Simulation summary

With DFT-r2SCAN, we obtain for V2Mo in I4/mmm a field gradient Vzz (V) of -0.22 ×10²¹ V/m², a field gradient's asymmetry (V) of 0.00, a quadrupole coupling size (V) of 0.272 MHz, a highest NQR line (V) of 0.058 MHz, a field gradient Vzz (Mo) of -0.64 ×10²¹ V/m² and a field gradient's asymmetry (Mo) of 0.00. Calculations on CaNi<sub>2</sub>SiP in No. 129 with DFT-r2SCAN yield a field gradient Vzz (P) of 0.40 ×10²¹ V/m² and a field gradient's asymmetry (P) of 0.00. With r²SCAN+U, we obtain for Ca<sub>3</sub>Fe<sub>2</sub>(SeO<sub>3</sub>)<sub>6</sub> in No. 167 a field gradient Vzz (Ca) of 1.77 ×10²¹ V/m², a field gradient's asymmetry (Ca) of 0.43, a quadrupole coupling size (Ca) of 1.75 MHz, a highest NQR line (Ca) of 0.368 MHz, a field gradient Vzz (Se) of -36.3 ×10²¹ V/m² and a field gradient's asymmetry (Se) of 0.15. With DFT-r2SCAN, we obtain for AgNiS<sub>2</sub> in No. 166 a field gradient Vzz (S) of 0.80 ×10²¹ V/m², a field gradient's asymmetry (S) of 0.00, a quadrupole coupling size (S) of 1.34 MHz and a highest NQR line (S) of 0.668 MHz.